DFT-r2SCAN predicts that N on O's site next to a vacancy of La in hexagonal La2O3 (space group P-3m1) has a metastable (3+/2+) defect level above the top of the valence band of 0.61 eV, a metastable (-/2-) defect level above the top of the valence band of 2.06 eV and a metastable (2-/3-) defect level above the top of the valence band of 1.72 eV.
DFT-r2SCAN gives the Li-Be pair (Li_{Ga}–Be_{Ga}) in wurtzite GaN (space group #186) (remark: the host may rearrange around Be_Ga–Li_Ga(0)) a metastable acceptor ionization energy (0/-) of 0.23 eV.
DFT-HSE06 predicts that the vacancy-N pair (v_{O}–N_{O}) in rutile GeO2 (space group #136) (remark: N_O–v_O(+4) may not be converged) has a metastable (4+/3+) defect level above the top of the valence band of 0.28 eV and a metastable (4+/3+) defect level below the bottom of the conduction band of 3.45 eV.
DFT-HSE06 predicts that the Ta-C pair (Ta_{Zr}–C_{O}) in monoclinic ZrO2 (space group #14) has a metastable acceptor ionization energy (0/-) of 2.56 eV and a metastable (0/-) defect level below the bottom of the conduction band of 2.64 eV.